Calculated properties

Compound; Space group; System; Functional; ΔEf [eV]
Al3InAs3Sb; P3m1, No. 156; neutral arsenic-on-indium antisite defect, pure-element reservoirs, 32-atom supercell; PET-OMat-S (machine-learned potential); 1.34